Computed values

Compound	Space group	Case	Theory	Remark	Highest Γ-point phonon frequency [cm-1]
trigonal Cd2SrAs2	No. 164	-1.2% (0001) biaxial strain	DFT (PBEsol)	without LO-TO splitting	177
hexagonal SnGaSr	No. 194	-	DFT (PBEsol)	without LO-TO splitting	197